Calculated properties

Calculations on a slab model of the orthorhombic Pca21 ZrO2 (010) surface (free-standing, 5 cation layers) (c as the polar axis, unpassivated) with HSE06 on r2SCAN+rVV10 geometries (remark: not checked against measurements; it may have no barrier to the lower form; only metastable; the k-mesh can miss a band edge) yield an electron affinity (EA) from the bulk conduction band minimum, higher-vacuum-level face of 2.92 eV and a depth of the bulk conduction band minimum below vacuum on the lower-vacuum-level side of 2.87 eV. Calculations on a slab model of the orthorhombic Pca21 Hf0.5Zr0.5O2 (111) surface (free-standing, 5 cation layers) (spontaneous polarization along c, Hf/Zr/Hf/Zr plane sequence, top and bottom surfaces each with 5 H2O added per 45 Å²) with r2SCAN+rVV10 (remark: not checked against measurements; some molecules are loosely bound and turn easily; sensitive to the arrangement of H; the k-mesh can miss a band edge) yield a bulk-referenced electron affinity (positive polarization face) of 0.05 eV and a χ (bulk CBM, P⁻ surface) of 2.66 eV. Calculations on a slab model of the orthorhombic Pca21 HfO2 (001) surface (free-standing, 6 cation layers) (polar axis [001], (1×2) surface cell of 52 Å² with 3 × (OH⁻ adsorbed on the P+ surface, H⁺ on the P− surface)) with HSE06 on r2SCAN+rVV10 geometries (remark: not checked against measurements; sensitive to the arrangement of H; the k-mesh can miss a band edge) yield a bulk-referenced electron affinity (positive polarization face) of 2.05 eV and a χ (bulk CBM, P⁻ surface) of 1.26 eV.